{"formula": "InGa4AsSb4", "sg": "Cm", "case": "neutral Ga vacancy (next to 1 As and 3 Sb), 30-atom cell", "xc": "DFT-r2SCAN", "remark": "doubtful", "calculated max. energy gap near E_F [eV]": 0.212}
{"formula": "Zr3Ti3Ge2Si", "sg": "P-62m", "case": "(10-10) surface, 6.1 Å film", "xc": "DFT-PBEsol", "calculated electronic band gap [eV]": 0.00}